First-principles data

Q: What does r²SCAN give for intermetallic PdNi4Zn5 (P4/mmm, No. 123)?
A: The resistivity at 300 K is 4.6 μΩ cm.